Computed values

formula	space group	theory	result
C17H19ClN2Ti	P-1	r2SCAN+rVV10	shortest H–C distance 1.08 angstrom; shortest N–C distance 1.16 angstrom; nearest-neighbour spacing d(C–C) 1.38 angstrom; shortest N–Ti distance 1.93 angstrom; shortest Ti–Cl distance 2.30 angstrom
rhombohedral La2AgIrO6	No. 148	r2SCAN	shortest Ir–O distance 1.97 angstrom; shortest Ag–O distance 2.35 angstrom; shortest La–O distance 2.37 angstrom
triclinic C9H16B9CoP2	No. 2	r2SCAN+rVV10	shortest C–H distance 1.08 angstrom; shortest B–H distance 1.19 angstrom; nearest-neighbour spacing d(C–C) 1.37 angstrom; shortest B–P distance 2.00 angstrom; shortest Co–C distance 2.02 angstrom
hexagonal BaAlGe	No. 194	r2SCAN	shortest Al–Ge distance 2.51 angstrom; shortest Ba–Al distance 3.59 angstrom; shortest Ba–Ge distance 3.59 angstrom
monoclinic Sr3Pd3Au	No. 12	r2SCAN	nearest-neighbour spacing d(Pd–Pd) 2.60 angstrom; shortest Pd–Au distance 2.65 angstrom; shortest Sr–Pd distance 3.19 angstrom; shortest Sr–Au distance 3.21 angstrom
triclinic C10H11ClN2OS	No. 2	r2SCAN+rVV10	shortest H–N distance 1.02 angstrom; shortest C–H distance 1.08 angstrom; shortest C–O distance 1.23 angstrom; shortest C–N distance 1.33 angstrom; nearest-neighbour spacing d(C–C) 1.39 angstrom; shortest C–S distance 1.68 angstrom
Cs2CeMg3Cl12	R-3m	r2SCAN+rVV10	shortest Mg–Cl distance 2.43 angstrom; shortest Ce–Cl distance 2.63 angstrom; shortest Cs–Cl distance 3.61 angstrom
orthorhombic RbSO3F	No. 62	r2SCAN	shortest S–O distance 1.44 angstrom; shortest S–F distance 1.63 angstrom; shortest Rb–O distance 2.91 angstrom
rhombohedral MgPt3Ga3	No. 148	r2SCAN	shortest Pt–Ga distance 2.51 angstrom; shortest Mg–Pt distance 2.74 angstrom
tetragonal Cs4PuF10	No. 87	r2SCAN	shortest Pu–F distance 2.15 angstrom; shortest Cs–F distance 2.90 angstrom
hexagonal BaSrNi2O6	No. 187	r2SCAN+U	shortest Ni–O distance 1.86 angstrom; shortest Ba–O distance 2.77 angstrom; shortest Sr–O distance 2.77 angstrom
orthorhombic Ti6Co5Ga	No. 71	r2SCAN	shortest Ti–Co distance 2.58 angstrom; shortest Ti–Ga distance 2.65 angstrom
triclinic C15H16O2S	No. 2	r2SCAN+rVV10	shortest H–O distance 1.00 angstrom; shortest C–H distance 1.08 angstrom; shortest C–O distance 1.24 angstrom; nearest-neighbour spacing d(C–C) 1.37 angstrom; shortest C–S distance 1.71 angstrom
Y2TaIr4Ge3	P-4m2	r2SCAN	shortest Ir–Ge distance 2.44 angstrom; shortest Ta–Ir distance 2.56 angstrom; shortest Y–Ge distance 3.12 angstrom
trigonal Ba6AuN	No. 162	r2SCAN+rVV10	shortest Ba–N distance 2.79 angstrom; shortest Ba–Au distance 3.17 angstrom
monoclinic Rb2ThUN4	No. 10	r2SCAN	shortest U–N distance 2.13 angstrom; shortest Th–N distance 2.43 angstrom; shortest Rb–N distance 3.04 angstrom
cubic Tl2BaO4	No. 227	r2SCAN	shortest Tl–O distance 2.31 angstrom; shortest Ba–O distance 2.49 angstrom
orthorhombic C7H5Cl2NO2	No. 19	r2SCAN+rVV10	shortest H–O distance 0.99 angstrom; shortest H–N distance 1.02 angstrom; shortest C–H distance 1.08 angstrom; shortest C–O distance 1.25 angstrom; nearest-neighbour spacing d(C–C) 1.38 angstrom; shortest C–Cl distance 1.73 angstrom
rhombohedral K2Ti(BO3)2	No. 166	r2SCAN	shortest B–O distance 1.38 angstrom; shortest Ti–O distance 1.96 angstrom; shortest K–O distance 2.74 angstrom
monoclinic Ag2Te2S	No. 12	r2SCAN+rVV10	shortest Te–S distance 2.43 angstrom; shortest Ag–S distance 2.50 angstrom; shortest Ag–Te distance 2.72 angstrom
hexagonal Ca2Mg3Ir	No. 194	r2SCAN	shortest Mg–Ir distance 2.80 angstrom; nearest-neighbour spacing d(Mg–Mg) 2.80 angstrom; shortest Ca–Mg distance 3.30 angstrom
orthorhombic La2Pd2Cu	No. 71	r2SCAN	shortest Pd–Cu distance 2.70 angstrom; shortest La–Pd distance 2.98 angstrom
tetragonal TiAg3Zn4	No. 123	r2SCAN	shortest Ag–Zn distance 2.75 angstrom; shortest Ti–Zn distance 2.77 angstrom
SmMn4Co8	I4/mmm	r2SCAN	nearest-neighbour spacing d(Co–Co) 2.27 angstrom; shortest Mn–Co distance 2.43 angstrom; shortest Sm–Co distance 3.00 angstrom